Simulation summary

Calculations on Li2TaNbFe2Sn2 (No. 31) (2/2 superlattice) with MACE-MPA-0 (machine-learned potential) yield a bulk modulus of 176 GPa.
In the lab, GeS2 (amorphous) shows a bulk modulus of 13.5 GPa. With PET-OMat-S (machine-learned potential), we obtain for germanium disulfide (GeS2) (No. 122) a bulk modulus of 21 GPa.
Calculations on the Ta-Co-Ni compound Ta4CoNi (No. 65) (2/2 superlattice) with EAM (force field) yield a bulk modulus of 163 GPa.
Calculations on Hf2NiCu3AlGa (P3m1) (1 + 1 superlattice) with PET-OMat-S (machine-learned potential) yield a bulk modulus of 134 GPa.